With r2SCAN meta-GGA, we obtain for the hafnium antimonide HfSb (space group P63/mmc) a density of 10.28 g/cm³, an energy above competing phases of 77 meV/atom, a cohesive energy of 5.00 eV/atom and a states at Fermi level of 0.36 per eV per atom.